Simulation summary

We ran HSE06@PBE on the neutral v_Se defect in ordered W0.5Mo0.5S1.5Se0.5 (space group R3m) (calculated in a cell of 24 atoms) and found that its calculated widest gap near the Fermi level is 1.100 eV and its calculated gap between filled and empty levels is 1.100 eV. When ordered Ga0.8Al0.2As(100) surface (space group I-4) (film thickness 18.0 Å) is calculated with HSE06@PBE, the ionization energy is 5.3 eV. We ran DFT (r2SCAN) on the neutral v_Al defect in AlLaO3 (space group I4/mcm) (40-atom cell, chemical potentials of the pure elements) and found that its formation energy is 13.3 eV. We ran PET-MAD-S 1.6 (machine-learned potential) on ordered MgSn0.5Si0.5N2 (space group I-4) (remark: without LO-TO splitting) and found that its highest zone-center phonon frequency is 785 cm-1. When ordered ScMg0.5Zn0.5AlO4 (space group Imm2) is calculated with SevenNet-l3i5 (machine-learned potential), the bulk modulus is 161 GPa. When a (110) film of LaSe (about 8 Å thick, with Pb for the outermost La) is calculated with r2SCAN+SOC, the density of states within about 0.2 eV of the Fermi level is 0.418 states/eV per atom. When ordered SnS1.25Te0.75 (space group Cm) is calculated with SevenNet-l3i5 (machine-learned potential), the highest zone-centre vibration of the computed cell is 277.8 cm⁻¹. When IrNiSi2 (space group Pmc21) is calculated with DFT (PBE), the lattice constant a is 3.307 Å, the lattice constant b is 5.974 Å, the lattice constant c is 5.427 Å, the density is 9.512 g/cm³, the mean distance to the nearest neighbour is 2.346 Å and the shortest distance between two atoms is 2.321 Å. We ran PET-OMAD-S (machine-learned potential) on AgMgN(010) surface (space group Pnma) (film thickness 5.4 Å) and found that its surface energy is 1.2 J/m2. We ran DFT (PBE) on ordered AlP0.5As0.5 (space group Pm) and found that its calculated band gap is 1.4 eV. We ran DFT (r2SCAN) on the (11-20) surface of Zn4SSe3 (space group R3m) (7.9 Å film) and found that its ionization energy is 6.1 eV. When Si2CSn (space group Cm) is calculated with DFT (r2SCAN), the formation energy is 0.5 eV/atom. When BrClCsTl (space group P4mm) is calculated with DFT (PBEsol), the calculated smallest direct gap is 2.888 eV. We ran PBEsol0 on ordered PbTe0.75Se0.25 (space group Pm-3m) (remark: doubtful: it includes the strain energy of another functional's geometry) and found that its energy of mixing from PbSe and PbTe in the Fm-3m structure is 29.37 meV/atom. We ran DFT (PBEsol) on GaLiO2(100) surface (space group Pna21) (film thickness 8.1 Å) and found that its electron affinity is 3.8 eV. We ran rSCAN on C2TaZr (space group R-3m) and found that its density of states within about 0.4 eV of the Fermi level is 0.266 states/eV per atom. We ran DFT (PBEsol) on In substituting for Si (site 1 of 2) in Ge3Si3N8 (space group C2) (1 in 6) (remark: doubtful) and found that its substitution energy is 4.2 eV. When the neutral v_Cl defect (4-fold site) in Cl2CuH4O4Pb2 (space group P4mm) (calculated in a cell of 26 atoms) is calculated with DFT (PBEsol), the net spin moment of the cell is 1 μB and the largest spin moment on one atom is 0.373 μB. We ran HSEsol on the Cr_Mo defect (site 3 of 3) in ordered W0.25Mo0.75S2 (space group Pmm2) (doped with 8.33% chromium) (remark: doubtful) and found that its calculated widest gap near the Fermi level is 1.153 eV and its calculated gap between filled and empty levels is 1.153 eV. We ran DFT (PBE) on wurtzite AsGa(11-20) surface (space group P63mc) (film thickness 6.1 Å) and found that its ionization energy is 5.3 eV. Measurements on AsGa (phase not stated) find an ionisation energy of 5.47 eV (photothreshold). When FeB-type SiTi(010) surface (space group Pnma) (film thickness 7.2 Å) is calculated with DFT (PBEsol), the mean distance to the nearest neighbour is 2.435 Å, the distance between the film's outermost nuclei is 5.629 Å and the shortest distance between two atoms is 2.349 Å. We ran revPBE+D3 on ordered Mg0.5Zn0.5Se(11-20) surface (space group P3m1) (film thickness 4.1 Å) (remark: doubtful: it includes the strain energy of another functional's geometry) and found that its surface energy is 0.6 J/m2. When ordered Cd0.4Zn0.6S0.8Se0.2(11-20) surface (space group R3m) (film thickness 7.9 Å) is calculated with DFT-LDA (remark: doubtful: it includes the strain energy of another functional's geometry), the surface energy is 0.5 J/m2. When the neutral Te_Sb defect in BiGeSbTe4 (space group R3m) (28-atom cell, chemical potentials of the pure elements) is calculated with PET-OMAD-S (machine-learned potential) (remark: doubtful: it includes the strain energy of another functional's geometry), the formation energy is 0.7 eV.